Computed values

When ScCu2Zn9 in P6/mmm, No. 191 is calculated with r²SCAN, the reflectance dip wavelength is 460 nm and the reflectance at the dip is 64 %.

We ran r²SCAN+rVV10 on B2 PbTe and found that its occupied Te 5p band center relative to the Fermi level is -2.01 eV.

We ran r²SCAN on V3Mo3Ge2 in R32 and found that its compression modulus is 229 GPa.

We ran r²SCAN+rVV10 on C12HNF10 in C2, No. 5 and found that its average Bader volume of C is 7.8 Å^3, its average Bader volume of H is 3.9 Å^3, its average Bader volume of N is 12.7 Å^3 and its average Bader volume of F is 14.7 Å^3.

We ran r²SCAN on Hf6MoPt in I4/mmm, No. 139 and found that its shortest Hf–Mo bond length is 2.85 angstrom, its shortest Hf–Pt bond length is 2.85 angstrom and its distance between nearest hafnium atoms is 3.06 angstrom.

When Na2CuCoF6 in P2_1/c, No. 14 is calculated with r²SCAN+U, the magnetic moment is 0.20 μB per atom.

We ran r²SCAN on Cu5Au2Ge in I4/mmm, No. 139 and found that its imaginary part of the dielectric constant due to interband transitions at 0.5 eV is 69, its imaginary part of the dielectric constant due to interband transitions at 0.75 eV is 40, its imaginary part of the dielectric constant due to interband transitions at 1 eV is 22, its imaginary part of the dielectric constant due to interband transitions at 1.25 eV is 15, its imaginary part of the dielectric constant due to interband transitions at 1.5 eV is 19 and its imaginary part of the dielectric constant due to interband transitions at 2 eV is 11.

When C12H12Cu2O4S4 in P2_1/c, No. 14 is calculated with r²SCAN+rVV10, the C11 is 37.0 GPa, the C12 is 18.5 GPa, the C13 is 12.5 GPa, the C22 is 47.2 GPa, the C23 is 8.9 GPa and the C33 is 20.2 GPa.